amorphous phase of In-Ga-Zn-O with 1:4:1 cation stoichiometry, O atom (bonded to 1 In, 1 Ga and 1 Zn at 1.81 to 2.12 Å), defect-free, quenched sample 6 by r2SCAN (remark: such values missed their lab check; a learned potential made the glass) => quadrupole coupling C_Q of ¹⁷O 5.39 MHz, field-gradient asymmetry η 0.40
Ga-Zn-O in the amorphous phase (Ga:Zn at. ratio 5:1), O atom (bonded to 3 Ga; 2.89 Å from the defect) at an O vacancy (charge +2; the missing O was bonded to 3 Ga; nearest metals Ga at 1.6 Å, Ga at 2.2 Å, Ga at 2.6 Å, Ga at 3.3 Å and Ga at 3.4 Å) by r2SCAN (remark: such values missed their lab check; a learned potential made the glass; includes a lasting rearrangement of the glass) => quadrupole coupling C_Q of ¹⁷O 5.45 MHz, field-gradient asymmetry η 0.42